{"formula": "CaF2-type NiSi₂", "case": "(110) face, d_slab = 9.6 Å", "xc": "revPBE", "vacuum work function [eV]": 4.56, "observed": "NiSi2 (Fm-3m): work function 5.03 eV"}
{"formula": "CoMnTi₂", "sg": "Fm3̄m, #225", "case": "neutral Mn-on-Co antisite defect, vs. pure elements, 32 atoms/cell", "xc": "RPBE", "remark": "doubtful: it includes the strain energy of another functional's geometry", "formation energy [eV]": 0.28}
{"formula": "AlGaSb2", "sg": "P-4m2", "xc": "GGA-PBE", "calculated density [g/cc]": 4.687, "⟨d_NN⟩ [Å]": 2.695, "lattice parameter a [Å]": 4.404, "lattice parameter c [Å]": 6.215, "average distance d_avg from Ga to the 4 nearest atoms [Å]": 2.694, "average distance d_avg from Al to the 4 nearest atoms [Å]": 2.696}
{"formula": "ZnAg₃", "sg": "Pm3̄m, #221", "xc": "GGA-PBEsol", "atomic volume [Å³ per atom]": 16.0}
{"formula": "ScBN2", "sg": "C2/m", "xc": "MACE-MPA-0 (machine-learned potential)", "ΔH_f [eV atom⁻¹]": -1.15}
{"formula": "ZnSiAsBi", "sg": "R3m, #160", "case": "S dopant on an As site, 1 in every 7 substituted", "xc": "GGA-PBE", "density of states within about 0.4 eV of the Fermi energy [states/eV per atom]": 0.132}
{"formula": "Ni₂GeSi", "sg": "Pmc2₁, #26", "case": "(010) face, d_slab = 5.6 Å", "xc": "GGA-PBE", "remark": "doubtful: it includes the strain energy of another functional's geometry", "γ_surf [J/m2]": 2.05}
{"formula": "VWSi4", "sg": "C2/m", "xc": "MACE-MPA-0 (machine-learned potential)", "ΔH_f [eV atom⁻¹]": -0.39}